Within BEEF-vdW, the point defect Na_Ca in tetragonal CsCaHF2 in P4/mmm (sublattice concentration 1/6) (remark: doubtful: it includes the strain energy of another functional's geometry) is found to have an energy of substitution of 4.14 eV.
The point defect C_N (site 5 of 6) in monoclinic Zn3Al2Zr3N8 in Cm (sublattice concentration 1/16) was studied in PET-OMat-S (machine-learned potential), where its energy of substitution equals 3.47 eV.
Within HSE, the point defect Ti_Hf (next to 5 Hf, 4 Rh and 4 Zr) in tetragonal Hf3ZrRh2 in P4mm (sublattice concentration 1/12) is found to have an energy of substitution of 0.16 eV.
The point defect Fe_Pt in orthorhombic ScHfPt in Pnma (sublattice concentration 1/8) was studied in MACE-MPA-0 (machine-learned potential), where its energy of substitution equals 2.31 eV.